Computed values

r²SCAN+rVV10 gives BiIn2GaS6 (bismuth indium gallium sulfide) [C2/c] a CBM effective mass of 0.55 m_0.
r2SCAN predicts that MgSb2O4 [P4_2/mbc] has a CBM effective mass of 1.00 m_0.
r2SCAN predicts that Rb2LiCu3F12 (rubidium lithium copper fluoride) [R-3m] has a CBM effective mass of 16.00 m_0.
r2SCAN gives Y2Hf2O5Se2 [I4/mmm] a CBM effective mass of 0.73 m_0.
r²SCAN+rVV10 gives FrAg2CuSe2 (francium silver copper selenide) [C2/m] a CBM effective mass of 0.50 m_0.
r2SCAN gives Ba3CdTi2O8 (barium cadmium titanium oxide) [P-3m1] a CBM effective mass of 0.69 m_0.
r2SCAN gives GdRhTe (gadolinium rhodium telluride) [F-43m] a CBM effective mass of 0.26 m_0.
r²SCAN+rVV10 predicts that GeAsP [P1] has a CBM effective mass of 0.56 m_0.
r2SCAN predicts that ZnTeO4 [Pnc2] has a CBM effective mass of 0.29 m_0.
r2SCAN gives CaBiTaO5 (calcium bismuth tantalum oxide) [Pbca] a CBM effective mass of 0.77 m_0.
r2SCAN gives Na2CaThF8 (sodium calcium thorium fluoride) [I-4m2] a CBM effective mass of 13.00 m_0.
r²SCAN+U predicts that AcMnGeO5 [C2/c] has a CBM effective mass of 1.60 m_0.
r2SCAN predicts that Ba2MoN3 [P-1] has a CBM effective mass of 0.77 m_0.
r²SCAN+U predicts that CrHfF6 (chromium hafnium fluoride) [I4/mmm] has a CBM effective mass of 2.00 m_0.
r2SCAN gives SrAl3CmO7 [Cmm2] a CBM effective mass of 0.48 m_0.
r²SCAN+rVV10 gives Tl3La2HoSe6 (thallium lanthanum holmium selenide) [C2/m] a CBM effective mass of 0.90 m_0.